Crystal; Case; Functional; Remark; Nuclear quadrupole coupling constant C_Q of ²H [MHz]; ηQ
amorphous InGaZnO4 (cooled at 3 K/ps); "H atom (neighbours In at 1.92 Å (which has 5 O), In at 1.99 Å (5 O); nearest O at 2.61 and 2.62 Å) at an O vacancy holding two H (charge +2; as one H on metal and a hydroxyl; the missing O was bonded to 3 In and 1 Zn; nearest metals In at 2.1 Å, In at 2.1 Å, In at 2.6 Å, Zn at 2.7 Å and Ga at 3.2 Å)"; HSE06 on r²SCAN geometries; "such values missed their lab check, which had only other elements; a learned potential made the glass"; 0.058; 0.10